rhombohedral CaGe₃ [No. 166]; r2SCAN; real dielectric function ε1(633 nm): -17; imaginary part of the dielectric function at 633 nm: 22
Rh2IrZn [P4/mmm]; r2SCAN; average QTAIM charge of Rh: -0.17 e; average QTAIM charge of Ir: -0.05 e; average QTAIM charge of Zn: 0.38 e